r2SCAN+U gives CoFeV4O12 in P1 an elastic stiffness C45 of -3.4 GPa, an elastic stiffness C46 of -2.3 GPa and an elastic stiffness C56 of 4.8 GPa. r2SCAN meta-GGA gives Zr8Co2Ru in C2/m an elastic stiffness C11 of 159 GPa, an elastic stiffness C12 of 99.9 GPa, an elastic stiffness C13 of 91.6 GPa, an elastic stiffness C22 of 166 GPa, an elastic stiffness C23 of 98.0 GPa and an elastic stiffness C33 of 162 GPa. r2SCAN meta-GGA gives Rh2AuAl8 in C2/m an elastic stiffness C46 of 6.5 GPa. r2SCAN meta-GGA predicts that SrCa2Ag2Sn2 in R-3m has an elastic stiffness C11 of 98.6 GPa, an elastic stiffness C12 of 30.8 GPa, an elastic stiffness C13 of 16.2 GPa, an elastic stiffness C33 of 56.2 GPa, an elastic stiffness C44 of 20.5 GPa and an elastic stiffness C14 of -0.7 GPa. r2SCAN+rVV10 predicts that TbScSb in P4/nmm has an elastic stiffness C11 of 125 GPa, an elastic stiffness C12 of 61.1 GPa, an elastic stiffness C13 of 39.2 GPa, an elastic stiffness C33 of 162 GPa, an elastic stiffness C44 of 42.5 GPa and an elastic stiffness C66 of 69.8 GPa. r2SCAN+rVV10 gives La3YS6 in R-3 an elastic stiffness C11 of 96.0 GPa, an elastic stiffness C12 of 45.7 GPa, an elastic stiffness C13 of 54.7 GPa, an elastic stiffness C33 of 73.1 GPa, an elastic stiffness C44 of 18.3 GPa and an elastic stiffness C14 of -1.7 GPa. r2SCAN+U predicts that Ba2Mn(HPO4)2(H2PO4)2 in P21/c has an elastic stiffness C11 of 108 GPa, an elastic stiffness C12 of 41.6 GPa, an elastic stiffness C13 of 54.0 GPa, an elastic stiffness C22 of 67.3 GPa, an elastic stiffness C23 of 48.3 GPa and an elastic stiffness C33 of 112 GPa. r2SCAN meta-GGA predicts that Y6PtSe2S3 in C2/m has an elastic stiffness C44 of 74.9 GPa, an elastic stiffness C55 of 37.2 GPa, an elastic stiffness C66 of 38.1 GPa, an elastic stiffness C15 of 14.9 GPa, an elastic stiffness C25 of -13.4 GPa and an elastic stiffness C35 of -7.1 GPa. r2SCAN meta-GGA gives ZnInGaSeS3 in P1 an elastic stiffness C45 of -0.7 GPa, an elastic stiffness C46 of 0.3 GPa and an elastic stiffness C56 of 0.3 GPa. r2SCAN+rVV10 predicts that Ba2ZnSb2 in Cmc21 has an elastic stiffness C11 of 69.6 GPa, an elastic stiffness C12 of 23.7 GPa, an elastic stiffness C13 of 25.7 GPa, an elastic stiffness C22 of 52.0 GPa, an elastic stiffness C23 of 26.5 GPa and an elastic stiffness C33 of 42.0 GPa. r2SCAN meta-GGA predicts that Ag3Sc3HfSe8 in R-3m has an elastic stiffness C11 of 113 GPa, an elastic stiffness C12 of 37.3 GPa, an elastic stiffness C13 of 39.3 GPa, an elastic stiffness C33 of 74.3 GPa, an elastic stiffness C44 of 5.9 GPa and an elastic stiffness C14 of -3.1 GPa. r2SCAN+rVV10 predicts that La6As3PS2 in C2/m has an elastic stiffness C44 of 75.6 GPa, an elastic stiffness C55 of 37.8 GPa, an elastic stiffness C66 of 34.3 GPa, an elastic stiffness C15 of 19.6 GPa, an elastic stiffness C25 of -10.0 GPa and an elastic stiffness C35 of -7.7 GPa. r2SCAN meta-GGA predicts that Rb2CaCeO4 in P2/m has an elastic stiffness C46 of 1.4 GPa. r2SCAN+rVV10 gives In3Ga2Bi2 in C2/m an elastic stiffness C46 of -3.8 GPa. r2SCAN meta-GGA predicts that GdSn2 in Cmcm has an elastic stiffness C44 of 42.8 GPa, an elastic stiffness C55 of 67.8 GPa and an elastic stiffness C66 of 41.8 GPa. r2SCAN meta-GGA predicts that Pd5Ag2Sn in I4/mmm has an elastic stiffness C11 of 203 GPa, an elastic stiffness C12 of 105 GPa, an elastic stiffness C13 of 139 GPa, an elastic stiffness C33 of 182 GPa, an elastic stiffness C44 of 81.2 GPa and an elastic stiffness C66 of 47.0 GPa. r2SCAN meta-GGA predicts that ScHSe in P-6m2 has an elastic stiffness C11 of 199 GPa, an elastic stiffness C12 of 57.3 GPa, an elastic stiffness C13 of 40.3 GPa, an elastic stiffness C33 of 214 GPa and an elastic stiffness C44 of 76.1 GPa. r2SCAN+U gives HoCrO3 (holmium chromite) in Pnma an elastic stiffness C44 of 93.3 GPa, an elastic stiffness C55 of 124 GPa and an elastic stiffness C66 of 126 GPa. r2SCAN meta-GGA predicts that Cs2Ba2(CO3)3 in I213 has an elastic stiffness C11 of 72.2 GPa, an elastic stiffness C12 of 25.2 GPa and an elastic stiffness C44 of 11.4 GPa. r2SCAN meta-GGA predicts that YRh4GaSn2 in R-3m has an elastic stiffness C11 of 246 GPa, an elastic stiffness C12 of 140 GPa, an elastic stiffness C13 of 102 GPa, an elastic stiffness C33 of 124 GPa, an elastic stiffness C44 of 24.9 GPa and an elastic stiffness C14 of -8.3 GPa. r2SCAN+rVV10 predicts that CuTaS3 in P21/m has an elastic stiffness C44 of 8.1 GPa, an elastic stiffness C55 of 5.3 GPa, an elastic stiffness C66 of 31.3 GPa, an elastic stiffness C15 of 0.4 GPa, an elastic stiffness C25 of -2.0 GPa and an elastic stiffness C35 of 3.4 GPa. r2SCAN meta-GGA gives Ba5Zn in C2/m an elastic stiffness C11 of 23.3 GPa, an elastic stiffness C12 of 3.9 GPa, an elastic stiffness C13 of 4.4 GPa, an elastic stiffness C22 of 24.1 GPa, an elastic stiffness C23 of 4.6 GPa and an elastic stiffness C33 of 19.3 GPa. r2SCAN meta-GGA gives Li3TaO4 in P2/c an elastic stiffness C44 of 62.2 GPa, an elastic stiffness C55 of 55.6 GPa, an elastic stiffness C66 of 65.2 GPa, an elastic stiffness C15 of 27.9 GPa, an elastic stiffness C25 of -32.2 GPa and an elastic stiffness C35 of -16.4 GPa. r2SCAN meta-GGA predicts that AgGaAl4 in P21/m has an elastic stiffness C11 of 136 GPa, an elastic stiffness C12 of 63.8 GPa, an elastic stiffness C13 of 73.9 GPa, an elastic stiffness C22 of 133 GPa, an elastic stiffness C23 of 68.1 GPa and an elastic stiffness C33 of 124 GPa.